Simulation summary

Crystal	Space group	System	Method	Remark	Result
Ti2Te3	R-3, rhombohedral	(10-10) biaxial strain, ε = +1.5%	HSE	-	DOS near EF (about ±0.2 eV) 0.460 states/eV per atom; E_strained − E_unstrained 3.867 meV/atom; direction-averaged in-plane stress σip (positive for tension) 1.652 GPa
NbZrCN	Pmma, orthorhombic	(001) biaxial strain, ε = -0.5%	TM	-	DOS near EF (about ±0.2 eV) 0.228 states/eV per atom; E_strained − E_unstrained 1.213 meV/atom; direction-averaged in-plane stress σip (positive for tension) -3.180 GPa
Ni3Co3NbTa	Amm2, orthorhombic	-	GGA-PBEsol	-	DOS near EF (about ±0.2 eV) 0.726 states/eV per atom; degree of spin polarisation around EF -22.23 %; modulus of rigidity (Hill average) 114.2 GPa; Young's modulus (Voigt–Reuss–Hill average) 298.1 GPa; maximum site-projected spin moment 0.209 μ_B; Poisson's ratio νH in the Hill approximation 0.305
AlCu4Sc5	P4/mmm, tetragonal	-	r2SCAN+SOC	-	DOS near EF (about ±0.2 eV) 0.650 states/eV per atom
Co7Al	Fm-3m	+1.6% biaxial strain in the (001) plane	GGA-PBEsol	-	DOS near EF (about ±0.2 eV) 1.358 states/eV per atom; degree of spin polarisation around EF -64.96 %; maximum site-projected spin moment 1.552 μ_B; E_strained − E_unstrained 3.172 meV/atom; direction-averaged in-plane stress σip (positive for tension) 2.804 GPa
Pt2Mo3W3	P-4m2, tetragonal	(001) biaxial strain, ε = +1.2%	r²SCAN	-	DOS near EF (about ±0.2 eV) 0.770 states/eV per atom; E_strained − E_unstrained 4.010 meV/atom; direction-averaged in-plane stress σip (positive for tension) 3.576 GPa
PtIr2Zr	P4/mmm, tetragonal	-	r²SCAN	-	DOS near EF (about ±0.2 eV) 0.441 states/eV per atom; Fermi-surface average of vF 6.029 10⁵ m/s; modulus of rigidity (Hill average) 161.7 GPa; Young's modulus (Voigt–Reuss–Hill average) 405.9 GPa; c11 448.4 GPa; c12 180.0 GPa
InRuNbSc	P4mm, tetragonal	-	DFT-LDA	-	DOS near EF (about ±0.2 eV) 0.829 states/eV per atom; Fermi-surface average of vF 2.261 10⁵ m/s
Pd4Ni2Ge3	Amm2, orthorhombic	(001) in-plane biaxial strain of +2%, no out-of-plane cell relaxation	GGA-PBEsol	-	DOS near EF (about ±0.2 eV) 0.346 states/eV per atom; E_strained − E_unstrained 11.59 meV/atom; direction-averaged in-plane stress σip (positive for tension) 6.556 GPa
AgNiCo	P3m1, trigonal	with the lattice vectors of CoNiCu	r²SCAN	-	DOS near EF (about ±0.2 eV) 0.922 states/eV per atom; Fermi-surface average of vF 3.531 10⁵ m/s; degree of spin polarisation around EF -73.06 %; maximum site-projected spin moment 1.812 μ_B
USi3	Pm-3m	+1.5% biaxial strain in the (001) plane	r²SCAN	-	DOS near EF (about ±0.2 eV) 0.704 states/eV per atom; Fermi-surface average of vF 4.381 10⁵ m/s; E_strained − E_unstrained 6.105 meV/atom; direction-averaged in-plane stress σip (positive for tension) 3.824 GPa
Ba2CoNiSb2	P-6m2	-	GGA-PBEsol	-	DOS near EF (about ±0.2 eV) 1.087 states/eV per atom; degree of spin polarisation around EF -40.75 %; modulus of rigidity (Hill average) 23.35 GPa; Young's modulus (Voigt–Reuss–Hill average) 61.49 GPa; c11 94.17 GPa; c12 58.88 GPa
Cu7V	Fm-3m, cubic	-	HISS	-	DOS near EF (about ±0.2 eV) 0.262 states/eV per atom; degree of spin polarisation around EF -21.06 %; maximum site-projected spin moment 2.498 μ_B
CoFeBa2O6	Fm-3m, cubic	-	DFT-LDA	-	DOS near EF (about ±0.2 eV) 0.485 states/eV per atom; degree of spin polarisation around EF -57.80 %; maximum site-projected spin moment 2.573 μ_B
Zr4PSe5	C2/m, monoclinic	(001) biaxial strain, ε = +1.6%	r2SCAN+D3(BJ)-ATM+SOC	-	DOS near EF (about ±0.2 eV) 0.349 states/eV per atom
AlSnBa2	R3m, rhombohedral	with the lattice vectors of Ba2GaAl	r²SCAN	doubtful	DOS near EF (about ±0.2 eV) 0.724 states/eV per atom; Fermi-surface average of vF 3.459 10⁵ m/s